First-principles data

Q: What does r2SCAN+D3(BJ) give for C22H12Se4 (space group P-1) (on the lattice of C22H12S4)?
A: The nearest-neighbor distance averaged over all atoms is 1.246 Å and the Se-site bond length averaged over the 2 nearest neighbours is 1.888 Å.

Task: estimate the PBEsol result for MoCr$_4$Zn (space group F-43m, #216).
Answer: calculated band gap 0.00 eV